DFT results

According to r²SCAN, the Σ33 (441)[1-10] symmetric tilt grain boundary in bcc W (remark: this method missed its lab check) has a grain boundary energy of 2.606 J/m² and an excess volume per area of 0.30 Å.